DFT-r2SCAN predicts that the Σ53 (950)[001] symmetric tilt grain boundary in bcc Mo (remark: this method missed its lab check) has a grain boundary energy of 2.230 J/m² and an excess volume per area of 0.25 Å.

DFT-r2SCAN gives the asymmetric 61.9° grain boundary (1 -5 5)/(-7 -1 1) (Σ17) in CsCl-type IrAl (remark: not checked against measurements) a grain boundary energy of 1.66 J/m².

DFT-PBEsol gives the (410) symmetric tilt boundary between bcc W grains with a Σ17 misorientation about [001] (remark: the same calculation in r2SCAN missed its lab check) a grain boundary energy of 2.603 J/m².

DFT-r2SCAN predicts that the asymmetric 45.0° grain boundary (4 -4 1)/(-1 -14 10) (Σ99) in fcc Ir (remark: not checked against measurements) has a grain boundary energy of 1.94 J/m².

DFT-r2SCAN gives the asymmetric 40.5° grain boundary (5 -14 3)/(-5 -13 6) (Σ23) in fluorite CoSi2 (remark: not checked against measurements; a lower structure may exist; may depend on the cell's size) a grain boundary energy of 1.44 J/m².

DFT-PBEsol gives the Σ7 (321)[-111] symmetric tilt grain boundary in diamond-cubic Ge (remark: not checked against measurements) a grain boundary energy of 0.535 J/m².

DFT-r2SCAN gives the Σ7 (111) twist grain boundary in diamond-cubic C (remark: not checked against measurements) a grain boundary energy of 3.320 J/m² and an excess volume per area of 0.14 Å.

RPBE gives the Σ3 (22-1)/(001)[1-10] asymmetric tilt grain boundary in rock-salt TaC (remark: not checked against measurements) a grain boundary energy of 1.862 J/m².

DFT-r2SCAN gives the (41-54) twin GB in MoP (WC prototype) (remark: not checked against measurements) a grain boundary energy of 1.829 J/m² and an excess volume per area of 0.25 Å.

DFT-HSE06 gives the Σ5 (001) twist grain boundary in rock-salt MgO (remark: not checked against measurements) a grain boundary energy of 1.768 J/m².

RPBE gives symmetric [1-100] tilt GB on the (11-21) plane in hcp Zr (remark: the same calculation in r2SCAN missed its lab check) a grain boundary energy of 0.243 J/m².

RPBE predicts that the Σ3 (55-1)/(117)[1-10] asymmetric tilt grain boundary in fluorite NiSi2 (remark: not checked against measurements) has a grain boundary energy of 0.668 J/m².

DFT-PBEsol gives the asymmetric 64° intergranular boundary (8 -9 1 12)/(3 2 -5 -18) in Ru (hcp) (remark: not checked against measurements) a grain boundary energy of 2.25 J/m².

DFT-PBEsol gives the Σ3 (55-4)/(-1-18)[1-10] asymmetric tilt grain boundary in fcc Cu (remark: the same calculation in r2SCAN missed its lab check) a grain boundary energy of 0.702 J/m².

RPBE gives the Σ21(4-21)[11-2] STGB in fcc Al (remark: the same calculation in r2SCAN missed its lab check) a grain boundary energy of 0.456 J/m².

DFT-r2SCAN gives the Σ7 (111) twist grain boundary in fcc Au (remark: this method missed its lab check) a grain boundary energy of 0.157 J/m² and an excess volume per area of 0.17 Å.

RPBE predicts that the Σ41 (540)[001] symmetric tilt grain boundary in fcc Ag (remark: the same calculation in r2SCAN missed its lab check; a lower structure may exist; may depend on the cell's size) has a grain boundary energy of 0.267 J/m².

DFT-r2SCAN gives a (122) twinning interface in monoclinic HfO2 (remark: not checked against measurements) a grain boundary energy of 1.321 J/m² and an excess volume per area of 0.06 Å.

DFT-PBEsol predicts that the asymmetric 83° grain boundary (1 0 -1)/(-3 3 -2) in C11b MoSi2 (remark: not checked against measurements) has a grain boundary energy of 1.83 J/m².

DFT-PBEsol gives CsCl-type RuAl with a Σ19 (532)[-111] symmetric tilt grain boundary (remark: not checked against measurements; may depend on the cell's size) a grain boundary energy of 1.447 J/m².

DFT-PBEsol predicts that the Nb (bcc) Sigma 11 CSL grain boundary (symmetric tilt, plane (113), rotation axis [1-10]) (remark: the same calculation in r2SCAN missed its lab check) has a grain boundary energy of 1.176 J/m².

DFT-r2SCAN gives the Σ85 (760)[001] symmetric tilt grain boundary in fcc Rh (remark: this method missed its lab check; a lower structure may exist; may depend on the cell's size) a grain boundary energy of 1.078 J/m² and an excess volume per area of 0.15 Å.

RPBE gives the Σ33 (118)[1-10] symmetric tilt grain boundary in bcc Ta (remark: the same calculation in r2SCAN missed its lab check) a grain boundary energy of 1.168 J/m².

DFT-r2SCAN gives the asymmetric 27.8° grain boundary (2 -8 7)/(-10 4 1) (Σ13) in L12 Ni3Si (remark: not checked against measurements; may depend on the cell's size) a grain boundary energy of 1.38 J/m².

RPBE predicts that the Σ59 (7-13)[11-2] symmetric tilt grain boundary in rock-salt ZrN (remark: not checked against measurements) has a grain boundary energy of 2.012 J/m².

DFT-r2SCAN gives the asymmetric 70° intergranular boundary (-1 -4 5 14)/(3 -2 -1 0) in Zn (hcp) (remark: not checked against measurements; a lower structure may exist; may depend on the cell's size) a grain boundary energy of 0.31 J/m².

DFT-PBEsol gives the Σ75 (7-51)[11-2] symmetric tilt grain boundary in CsCl-type NiAl (remark: not checked against measurements; may depend on the cell's size) a grain boundary energy of 1.245 J/m².

DFT-PBEsol predicts that the β-Ga2O3 (-312) twin boundary (remark: not checked against measurements; a lower structure may exist) has a grain boundary energy of 1.263 J/m².

RPBE gives the asymmetric 53° grain boundary (-3 -15 1)/(-1 -15 3) in C49 ZrSi2 (remark: not checked against measurements; a lower structure may exist) a grain boundary energy of 1.17 J/m².

DFT-PBEsol gives the Σ83 (735)[11-2] symmetric tilt grain boundary in rock-salt TiN (remark: not checked against measurements) a grain boundary energy of 2.641 J/m².

DFT-r2SCAN predicts that the (1 1 10)[1-10] symmetric tilt grain boundary in C11b WSi2 (remark: not checked against measurements) has a grain boundary energy of 2.403 J/m² and an excess volume per area of 0.30 Å.

RPBE gives the twin boundary on (33-61) in WC-type TaN (remark: not checked against measurements) a grain boundary energy of 2.454 J/m².